DFT results

* tungsten molybdenum carbide (W4MoC4) (I4/m): PET-MAD-S 1.6 (machine-learned potential) Hill shear modulus 172.6 GPa, Young's modulus E in the Hill approximation 444.8 GPa, C11 601.3 GPa, C12 260.2 GPa, C13 172.5 GPa, C33 743.6 GPa
* calcium magnesium oxide (Ca3MgO) (Pm-3m): SevenNet-l3i5 (machine-learned potential) Hill shear modulus 20.19 GPa, Young's modulus E in the Hill approximation 49.73 GPa, C11 48.82 GPa, C12 21.97 GPa, C44 26.53 GPa, Poisson's ratio (Hill) 0.232